Calculated properties

At the rev-vdW-DF2 level, trigonal Sc2Ge2Te5 (P-3m1, #164) shows an E_f of -0.69 eV/atom.
According to PBEsol, HfZrO4 (Pc) (+0.8% biaxial strain in the (001) plane) has a volume per atom of 11.2 Å³/atom.